According to r²SCAN+rVV10, the band of the Si-O stretch of OH bonded to Si (mixed with the motion of the slab's own bonds; bend of OH bonded to Si; the higher in wavenumber of 2 such; one mode per cell) at the reacting site before the step B-O-H* + Hf(NMe2)4 → B-O-Hf(NMe2)3* + HNMe2 (earlier: BCl3 binds at O-H and loses Cl as HCl, then H2O replaces the grafted group's Cl with OH, releasing HCl (twice)) on Q³ α-cristobalite SiO2(101) surface (4.9 SiOH nm⁻²) (1.6 nm² cell) has a mean bond length ⟨r⟩ of the stretching bonds of 1.609 angstrom, a bond-projected interatomic force constant in Cartesian coordinates of 29.5 eV/Å² and a portion of the band attributable to the stated motion of 53 %.